When Ag on Si's site next to interstitial H in diamond cubic Si [Fd-3m] (net spin 1 μB at charge +1 and 2 μB at charge 0) is calculated with DD-r2SCAN (remark: the spin is unsure; such barriers missed their lab check, and real ones can be far lower), the Marcus capture barrier (electron capture at charge +1) is 1.88 eV and the Marcus capture barrier (hole capture at charge 0) is 0.02 eV.
When Mn on Si's site in 4H-SiC [P63mc] (on the quasi-cubic site of Si, net spin 3 μB at charge 0 and 4 μB at charge -1) is calculated with HSE06 hybrid DFT (remark: such barriers missed their lab check, and real ones can be far lower), the Marcus capture barrier (electron capture at charge 0) is 1.15 eV and the Marcus capture barrier (hole capture at charge -1) is 0.95 eV.
When As on O's site in monoclinic HfO2 [P21/c] (on the O site with 3 Hf neighbours at a mean 2.08 Å, net spin 1 μB at charge 0 and 0 μB at charge -1) is calculated with HISS (remark: one charge is never the lowest (negative U); the host also self-traps holes; such barriers missed their lab check, and real ones can be far lower), the Marcus capture barrier (hole capture at charge -1) is 2.39 eV.
We ran HSE06 hybrid DFT on the vacancy-indium pair (Va_N–In_Ga) in hexagonal gallium nitride (net spin moment: 0 μB for charge +1, 1 μB for charge 0) (remark: from an extrapolated curve; such barriers missed their lab check, and real ones can be far lower) and found that its Marcus capture barrier (electron capture at charge +1) is 0.10 eV and its Marcus capture barrier (hole capture at charge 0) is 2.11 eV.
We ran DD-r2SCAN on Ge on Si's site next to a vacancy of N in β-Si3N4 [P63/m] (on the N site with 3 Si neighbours at a mean 1.74 Å, net spin 0 μB at charge -1 and 1 μB at charge -2, in a metastable form at charge -1) (remark: such barriers missed their lab check, and real ones can be far lower) and found that its Marcus capture barrier (electron capture at charge -1) is 0.10 eV.
When boron substituting for silicon in α-quartz silica (net spin moment: 1 μB for charge 0, 0 μB for charge -1) is calculated with HISS (remark: one vibration describes it poorly; the carrier changes its orbital on the way; such barriers missed their lab check, and real ones can be far lower), the Marcus capture barrier (electron capture at charge 0) is 2.03 eV and the Marcus capture barrier (hole capture at charge -1) is 0.02 eV.